r2SCAN+rVV10 predicts that the reaction Hf(NMe2)4 → Hf(NMe2)3* + NMe2* (Hf(NMe2)4 = tetrakis(dimethylamido)hafnium) at a full inhibitor layer of aniline (bound by aniline → C6H6N* + ½ H2; 3.7 per nm²), less one molecule per cell, on bare (110) face of copper (1.08 nm² supercell) has a Bader charge of the reacting Cu atom at the transition state of 0.24 e, a Bader charge of the reacting Hf atom at the transition state of 2.41 e and a Bader charge of the reacting N atom at the transition state of -1.12 e.